Computed values

G0W0@r²SCAN predicts that GaTiTaO6 (gallium titanium tantalum oxide) [#102] has a calculated electronic energy gap E_g in the G0W0 approximation of 3.75 eV.
r2SCAN predicts that Y4S3 (yttrium sulfide) [#65] has a density of 4.58 g/cm3, an energy above the lowest-energy combination of other phases of 1 meV atom⁻¹, a cohesion energy of 5.57 eV atom⁻¹ and a N(E_F) of 0.45 per eV per atom.